First-principles data

Calculations on an adsorbed niobium cluster of 5 atoms on clean TaC(100) (unreacted with the surface) with PBEsol (remark: the same calculation in r2SCAN+rVV10 missed its lab check) yield a heaped or upright minus flat-lying energy difference of -0.03 eV.
With CCSD(T)//ωB97X-D3(BJ), we obtain for the gas-phase dissociative ionization e⁻ + Nb(vinyl)Cl4 → Nb(vinyl)Cl3⁺ (rearranged) + Cl + 2 e⁻ (remark: not checked against measurements; some of this molecule's thresholds have a large triples correction) a thermochemical threshold E_th(0 K) of 10.42 eV.
Calculations on interstitial H adjacent to a native O interstitial (H(i)–O(i)) in baddeleyite-type hafnium oxide (net spin 1 μB at charge -2 and 0 μB at charge -3, in a metastable form at charge -2) with r²SCAN (remark: one charge is never the lowest (negative U); the pair isn't bound at some charges; this method missed its lab check) yield a transition level ε(3−/2−) measured from the VBM of 2.11 eV and a transition level ε(3−/2−) measured down from the CBM of 2.48 eV.
Calculations on a Ta substitutional on Al (Ta(Al)) in α-alumina in R-3c (charge +1, spin 1/2, about C1 symmetry, nucleus: Al with 6 O at 1.82 to 2.01 Å, 2.87 Å from the atom with the most spin) with DD-PBE0 on HSE06 geometries (remark: the isotropic part lacks core polarization) yield an a_iso(²⁷Al) of 13.7 MHz and a b(²⁷Al) = (A_∥ − A_iso)/2 of 0.63 MHz.
Calculations on (CH3)2NNH2 on the hfac-covered Rh(111) surface (1.3 hfac nm⁻²) (1.57 nm² cell, hfac: hexafluoroacetylacetonate) with rev-vdW-DF2 yield a net QTAIM charge on the adsorbate of 0.39 e, a ΔWF on adsorption of -0.82 eV and an upper end of the adsorbate's harmonic vibrational spectrum of 3352 cm-1.
Calculations on a C atom (bonded to 3 H and N; one of 4 alike) of intact adsorbed Zr(NEtMe)4 on bare monoclinic ZrO2(-111) (coverage 0.75 per nm²) with HSE06 ΔSCF on r2SCAN+rVV10 geometries (remark: its lab check passed, but had no case like this) yield a C 1s BE (vs. E_vac of the adsorbate-free surface, one-point calibration to experiment) of 290.11 eV.
Calculations on the reaction La* + Cl* + CH3OH(g) → La(OCH3)* + HCl(g) at a top La atom (originally bonded to 8 Cl) on LaCl3 surface with (10-10) orientation (1.96 nm² cell) with HSE06-D3(BJ)//r2SCAN+rVV10 (remark: not checked against measurements) yield a ΔE_rxn for the ligand-uptake step of 0.60 eV.
Calculations on polar orthorhombic (Pca21) HfO2 with Sc on 6.25% of the cation sites and Mo on 3.12% of the cation sites (stress-free, one quasi-random Hf29Sc2MoO64 cell, single domain, axis 1 the long one and 3 along the polarization as counted from fluorite) with LDA (remark: not checked against measurements) yield a second-order elastic constant C11 of 409 GPa, a second-order elastic constant C22 of 406 GPa, a second-order elastic constant C33 of 393 GPa, a second-order elastic constant C23 of 136 GPa, a second-order elastic constant C13 of 126 GPa and a second-order elastic constant C12 of 162 GPa.
Calculations on the etch step (*Si)(*SiH)2SiH + F(g) → (*Si)(*SiH)2Si• + HF(g) (F• taking H) on Si(110) with a monolayer of H (one on each outermost Si atom) (1.25 nm² cell) with HSE06-D3(BJ)//r2SCAN+rVV10 (remark: this method missed its lab check on barriers; a lower path may exist; no saddle was found; semilocal DFT tends to lower or remove radicals' barriers) yield an effective barrier (largest energy rise from an earlier to a later state along the pathway, including desorption) of 0.18 eV.
Calculations on an extra N atom in amorphous Mo2C (in one cell, at the highest saddle of the easiest endless path, with nearby atoms Mo 1.92, Mo 1.99, Mo 2.08, Mo 2.15 Å away, without zero-point energy) with PBEsol on rescaled r2SCAN geometries (remark: not checked against measurements; a cell of the glass isn't fully settled; the settled glass's own saddles weren't calculated, which makes the barrier unsure; for H in metallic glasses such barriers are mostly above the measured ones; a learned potential made the glass) yield a permeation activation energy E_P per atom with respect to N2 gas of 1.00 eV and a diffusion energy barrier of 2.67 eV.
Calculations on Zn diffusion by exchange with a vacancy in Al1 C1 Ti2 in P6_3/mmc (on Al's site, paired with a vacancy of Al) with optB86b-vdW on r2SCAN geometries (remark: not checked against measurements) yield a solute–vacancy binding energy (positive = attractive) of 0.06 eV.
Calculations on a struck B lattice atom in boron nitride (BN) (hexagonal BN structure, bonded to 3 N, 192-atom cell at 0 K, at r2SCAN+rVV10's lattice, kicked about 3° off [10-10], 59° from pointing at a bonded neighbour, on a line that passes 0.1 Å from the N atom 2.9 Å ahead, one trajectory after a recoil of 67.5 eV) with r²SCAN (remark: not checked against measurements) yield an E_stored (relaxed defect configuration) of 9.34 eV.